Crystal, Symmetry, Method, Result
indium vanadium fluoride (InVF₆), P3̄1c, r2SCAN+U, μ_V 1.55 μ_B
barium gallium tin oxide (Ba₃GaSn₂O₉), P3̄m1, r2SCAN meta-GGA, average Bader volume of Ba 21.3 Å3; average Bader volume of Ga 7.0 Å3; average Bader volume of Sn 9.5 Å3; average Bader volume of O 12.9 Å3
intermetallic YIrAl₂, Cmcm, r2SCAN meta-GGA, ε1 at 633 nm -2.1; imaginary part of the dielectric constant at a wavelength of 633 nm 19
intermetallic Rh₂ZrGa, I4/mmm, r2SCAN meta-GGA, bare Drude plasma energy 4.79 eV; minimum unscreened plasma energy over polarizations 1.81 eV; position of the lowest plasmon resonance 14.81 eV; absorptance averaged over the solar spectrum in the opaque limit 45 %; luminous transmittance T_lum for a 10 nm thin film 21 %; spectral extent of optical hyperbolicity 0.77 eV
α-scandium oxide hydroxide, Pnma, r2SCAN meta-GGA, average Bader volume of Sc 8.5 Å3; average Bader volume of O 14.7 Å3; average Bader volume of H 1.8 Å3
barium zirconium iridium oxide (Ba₂ZrIrO₆), Fm3̄m, r2SCAN meta-GGA, reflectance at 450 nm 19 %; reflectance at 550 nm 16 %; reflectance at 633 nm 14 %; reflectance at 650 nm 14 %
C11H15ClN2O3S, P-1, r2SCAN+rVV10, n-type DOS effective mass 6.4 m0; effective density of states at the conduction band edge at 300 K 4.1e+20 cm^-3; ΔE to next CB 0.15 eV; hole effective mass mh* 33 m0; density of states effective mass of holes 15 m0; hole effective density of states (Nv) at 300 K 1.4e+21 cm^-3
intermetallic Ca₂Cu₅Zn₁₂, R3̄m, r2SCAN meta-GGA, orbital-resolved DOS at EF for Ca 3d (eV⁻¹ per Ca atom) 0.67; orbital-resolved DOS at EF for Cu 3d (eV⁻¹ per Cu atom) 0.072; orbital-resolved DOS at EF for Zn 3d (eV⁻¹ per Zn atom) 0.007
C₂₄H₁₈Cl₂N₄O₂, P1̄, r2SCAN+rVV10, n-type DOS effective mass 3.6 m0; effective density of states at the conduction band edge at 300 K 1.7e+20 cm^-3; ΔE to next CB 0.69 eV; hole effective mass mh* 1.6 m0; density of states effective mass of holes 2.5 m0; hole effective density of states (Nv) at 300 K 9.9e+19 cm^-3
Y3BiP2, P-3m1, r2SCAN+rVV10, D(EF) 0.25 per eV per atom
ordered Mg₃In₀.₂₅Ga₀.₇₅, P4/mmm, r2SCAN meta-GGA, number of electrons in occupied 5s states per In atom 1.7; normalized first moment of the occupied In 5s projected density of states about EF -5.62 eV; number of electrons in occupied 5p states per In atom 3.5; normalized first moment of the occupied In 5p projected density of states about EF -2.55 eV; number of electrons in occupied 4s states per Ga atom 1.7; normalized first moment of the occupied Ga 4s projected density of states about EF -6.07 eV
BaSeF₆, R3̄m, r2SCAN meta-GGA, average Bader volume of Ba 26.7 Å3; average Bader volume of Se 9.4 Å3; average Bader volume of F 14.6 Å3